DFT results

HSE gives a (110) slab of Ta3WMn2 [P4/mmm, no. 123] (8.7 Å thick layer) an electronic density of states near the Fermi level (within about 0.2 eV) of 0.504 states/eV per atom. GGA-PBEsol gives a (100) film of SrMgAg5 (thickness: approx. 7 Å) (remark: doubtful) an electronic density of states near the Fermi level (within about 0.2 eV) of 0.362 states/eV per atom. r²SCAN predicts that a (010) slab of MgIn2 [Cm, no. 8] (8.4 Å thick layer) (remark: doubtful) has an electronic density of states near the Fermi level (within about 0.2 eV) of 0.402 states/eV per atom. r2SCAN+D3(BJ) predicts that a (100) slab of ScRhPtSn [I-4m2, no. 119] (8.4 Å thick layer) has an electronic density of states near the Fermi level (within about 0.2 eV) of 0.606 states/eV per atom. r²SCAN gives a (001) slab of CaNiIn2 [Cmcm, no. 63] (15.0 Å thick layer) an electronic density of states near the Fermi level (within about 0.2 eV) of 0.590 states/eV per atom. r²SCAN gives a (10-11) slab of YFe6Si6 [P6/mmm, no. 191] (7.4 Å thick layer) an electronic density of states near the Fermi level (within about 0.2 eV) of 0.514 states/eV per atom, a spin polarization ratio near the Fermi energy of -12.88 % and a maximum local spin moment of 2.656 μ_B. DFT-LDA predicts that the (100) surface of Ti2Co2Cu [P4/mbm] (6.7 Å film) has an electronic density of states near the Fermi level (within about 0.2 eV) of 1.056 states/eV per atom. HSE gives a (10-10) slab of Ca3PdIn3Ge2 [P-62m, no. 189] (6.3 Å thick layer) an electronic density of states near the Fermi level (within about 0.2 eV) of 0.629 states/eV per atom. optB88-vdW predicts that a (100) slab of In4SnTe5 [I4/mmm, no. 139] (6.6 Å thick layer) has an electronic density of states near the Fermi level (within about 0.2 eV) of 0.419 states/eV per atom. optPBE-vdW predicts that HfNiSi3 [Cmmm, no. 65] has an electronic density of states near the Fermi level (within about 0.2 eV) of 0.201 states/eV per atom. GGA-PBEsol predicts that Zr4AsN2S [P-6m2, no. 187] has an electronic density of states near the Fermi level (within about 0.2 eV) of 0.371 states/eV per atom, an isotropic shear modulus μ (Hill approximation) of 108.5 GPa, a Young's modulus (Voigt–Reuss–Hill average) of 272.6 GPa, an elastic stiffness constant C11 of 293.6 GPa, an elastic stiffness constant C12 of 111.4 GPa and an elastic stiffness constant C13 of 137.0 GPa. LDA (VWN) predicts that BaAg2 [P6/mmm, no. 191] has an electronic density of states near the Fermi level (within about 0.2 eV) of 0.402 states/eV per atom and a mean Fermi speed of 5.899 10⁵ m/s. optPBE-vdW gives a (010) film of TiW2NbO8 (ca. 10 Å thick, in the ordered crystal's own setting, outermost O sites occupied by Se) an electronic density of states near the Fermi level (within about 0.2 eV) of 0.516 states/eV per atom. HSE predicts that the (110) surface of Au7Ag2In2 [C2/m] (12.4 Å film) (remark: doubtful: the cells may differ in a second way, such as a distortion that only some of them made, so their differences needn't come from the stated change) has an electronic density of states near the Fermi level (within about 0.2 eV) of 0.327 states/eV per atom. r²SCAN predicts that a (10-10) slab of ScPd2Ga [P6_3/mmc, no. 194] (11.1 Å thick layer) has an electronic density of states near the Fermi level (within about 0.2 eV) of 0.627 states/eV per atom. r²SCAN gives a (10-10) slab of TaMo5 [P-3m1, no. 164] (7.7 Å thick layer) an electronic density of states near the Fermi level (within about 0.2 eV) of 0.812 states/eV per atom.